Simulation summary

With r2SCAN+rVV10, we obtain for C12H32Cl2CuN4O8 (P-1) a field gradient Vzz (Cu) of -2.89 ×10²¹ V/m², a field gradient's asymmetry (Cu) of 0.87, a quadrupole coupling size (Cu) of 15.4 MHz, a highest NQR line (Cu) of 8.59 MHz, a field gradient Vzz (Cl) of -0.21 ×10²¹ V/m² and a field gradient's asymmetry (Cl) of 0.75. Calculations on Sc3RhPd2Ga3 (P-62m) with r²SCAN yield a field gradient Vzz (Sc) of -0.60 ×10²¹ V/m², a field gradient's asymmetry (Sc) of 0.03, a quadrupole coupling size (Sc) of 3.20 MHz, a highest NQR line (Sc) of 0.686 MHz, a field gradient Vzz (Rh) of 8.27 ×10²¹ V/m² and a field gradient's asymmetry (Rh) of 0.00. Calculations on La2C (R-3m) with r2SCAN+rVV10 yield a field gradient Vzz (La) of -12.8 ×10²¹ V/m², a field gradient's asymmetry (La) of 0.00, a quadrupole coupling size (La) of 64.0 MHz, a highest NQR line (La) of 13.7 MHz, a field gradient Vzz (C) of 0.26 ×10²¹ V/m² and a field gradient's asymmetry (C) of 0.00. Calculations on BaRhGa4 (Pmma) with r²SCAN yield a field gradient Vzz (Ba) of -6.40 ×10²¹ V/m², a field gradient's asymmetry (Ba) of 0.50, a quadrupole coupling size (Ba) of 36.5 MHz, a highest NQR line (Ba) of 19.0 MHz, a field gradient Vzz (Rh) of 1.55 ×10²¹ V/m² and a field gradient's asymmetry (Rh) of 0.60. With r²SCAN, we obtain for PdPtCuAu (P4mm) a field gradient Vzz (Pd) of -1.16 ×10²¹ V/m², a field gradient's asymmetry (Pd) of 0.00, a quadrupole coupling size (Pd) of 18.6 MHz, a highest NQR line (Pd) of 5.57 MHz, a field gradient Vzz (Cu) of -0.37 ×10²¹ V/m² and a field gradient's asymmetry (Cu) of 0.00. Calculations on Ba3Sr2Au2 (C2/m) with r²SCAN yield a field gradient Vzz (Sr) of 4.25 ×10²¹ V/m², a field gradient's asymmetry (Sr) of 0.00, a quadrupole coupling size (Sr) of 31.3 MHz and a highest NQR line (Sr) of 5.22 MHz. With r2SCAN+rVV10, we obtain for BaGeS3 (P21/c) a field gradient Vzz (Ba) of 4.96 ×10²¹ V/m², a field gradient's asymmetry (Ba) of 0.40, a quadrupole coupling size (Ba) of 28.3 MHz, a highest NQR line (Ba) of 14.5 MHz, a field gradient Vzz (Ge) of -9.39 ×10²¹ V/m² and a field gradient's asymmetry (Ge) of 0.81. With r²SCAN, we obtain for Zr6PdZn5 (Immm) a field gradient Vzz (Pd) of -0.70 ×10²¹ V/m², a field gradient's asymmetry (Pd) of 0.70, a quadrupole coupling size (Pd) of 11.2 MHz and a highest NQR line (Pd) of 3.12 MHz. With r²SCAN, we obtain for SrZnOS (Pca21) a field gradient Vzz (Sr) of -4.86 ×10²¹ V/m², a field gradient's asymmetry (Sr) of 0.95, a quadrupole coupling size (Sr) of 35.9 MHz, a highest NQR line (Sr) of 5.51 MHz, a field gradient Vzz (Zn) of 4.98 ×10²¹ V/m² and a field gradient's asymmetry (Zn) of 0.41. Calculations on NiAs-type BaO (P63/mmc) with r²SCAN yield a field gradient Vzz (Ba) of -12.6 ×10²¹ V/m², a field gradient's asymmetry (Ba) of 0.00, a quadrupole coupling size (Ba) of 72.2 MHz, a highest NQR line (Ba) of 36.1 MHz, a field gradient Vzz (O) of -0.107 ×10²¹ V/m² and a field gradient's asymmetry (O) of 0.00. Calculations on Ba3Rh3In2 (Pnma) with r²SCAN yield a field gradient Vzz (In) of -12.1 ×10²¹ V/m², a field gradient's asymmetry (In) of 0.91, a quadrupole coupling size (In) of 226 MHz and a highest NQR line (In) of 34.9 MHz. With r2SCAN+rVV10, we obtain for CuIn5Te8 (C2) a field gradient Vzz (Cu) of -0.41 ×10²¹ V/m², a field gradient's asymmetry (Cu) of 0.91, a quadrupole coupling size (Cu) of 2.20 MHz and a highest NQR line (Cu) of 1.24 MHz. Calculations on C16H30N2NiO10 (P-1) with r2SCAN+rVV10 yield a field gradient Vzz (N) of -8.60 ×10²¹ V/m², a field gradient's asymmetry (N) of 0.03, a quadrupole coupling size (N) of 4.25 MHz, a highest NQR line (N) of 3.22 MHz, a field gradient Vzz (Ni) of -5.53 ×10²¹ V/m² and a field gradient's asymmetry (Ni) of 0.31. Calculations on K2Ge3Te5 (C2/m) with r2SCAN+rVV10 yield a field gradient Vzz (K) of -0.84 ×10²¹ V/m², a field gradient's asymmetry (K) of 0.73, a quadrupole coupling size (K) of 1.23 MHz and a highest NQR line (K) of 0.667 MHz. With r²SCAN, we obtain for BaAg2Hg2O4 (P4/nbm) a field gradient Vzz (O) of -11.1 ×10²¹ V/m², a field gradient's asymmetry (O) of 0.91, a quadrupole coupling size (O) of 6.85 MHz and a highest NQR line (O) of 1.84 MHz. Calculations on Pb2Cu(AsO4)2 (C2/m) with r2SCAN+U yield a field gradient Vzz (Pb) of -11.6 ×10²¹ V/m², a field gradient's asymmetry (Pb) of 0.87, a field gradient Vzz (Cu) of -7.94 ×10²¹ V/m², a field gradient's asymmetry (Cu) of 0.09, a quadrupole coupling size (Cu) of 42.2 MHz and a highest NQR line (Cu) of 21.1 MHz. With r²SCAN, we obtain for Sc2Zn5Sn (Cmcm) a field gradient Vzz (Sn) of -1.87 ×10²¹ V/m² and a field gradient's asymmetry (Sn) of 0.18. With r²SCAN, we obtain for Y2Rh3Ir2B4 (Fmmm) a field gradient Vzz (Y) of 7.71 ×10²¹ V/m², a field gradient's asymmetry (Y) of 0.78, a field gradient Vzz (B) of 1.00 ×10²¹ V/m², a field gradient's asymmetry (B) of 0.63, a quadrupole coupling size (B) of 0.980 MHz and a highest NQR line (B) of 0.521 MHz. With r²SCAN, we obtain for Cu3TiTe2Se2 (Cmm2) a field gradient Vzz (Se) of -12.8 ×10²¹ V/m² and a field gradient's asymmetry (Se) of 0.30. Calculations on CaCuSi2 (P21/m) with r²SCAN yield a field gradient Vzz (Ca) of -1.03 ×10²¹ V/m², a field gradient's asymmetry (Ca) of 0.96, a quadrupole coupling size (Ca) of 1.01 MHz, a highest NQR line (Ca) of 0.196 MHz, a field gradient Vzz (Cu) of 2.53 ×10²¹ V/m² and a field gradient's asymmetry (Cu) of 0.78. Calculations on CeNpS4 (P4/mmm) with r²SCAN yield a field gradient Vzz (S) of 0.124 ×10²¹ V/m², a field gradient's asymmetry (S) of 0.58, a quadrupole coupling size (S) of 0.208 MHz and a highest NQR line (S) of 0.110 MHz. Calculations on SrCoAgP (P4/nmm) with r²SCAN yield a field gradient Vzz (Sr) of -5.66 ×10²¹ V/m², a field gradient's asymmetry (Sr) of 0.00, a quadrupole coupling size (Sr) of 41.7 MHz, a highest NQR line (Sr) of 6.95 MHz, a field gradient Vzz (Co) of -2.13 ×10²¹ V/m² and a field gradient's asymmetry (Co) of 0.00. With r²SCAN, we obtain for Sr2Ir3PtSn4 (P-4m2) a field gradient Vzz (Sr) of 2.46 ×10²¹ V/m², a field gradient's asymmetry (Sr) of 0.27, a quadrupole coupling size (Sr) of 18.2 MHz and a highest NQR line (Sr) of 3.01 MHz. Calculations on Rb2MnP4O12 (P21/c) with r2SCAN+U yield a field gradient Vzz (Mn) of 1.22 ×10²¹ V/m², a field gradient's asymmetry (Mn) of 0.50, a quadrupole coupling size (Mn) of 9.74 MHz and a highest NQR line (Mn) of 2.80 MHz.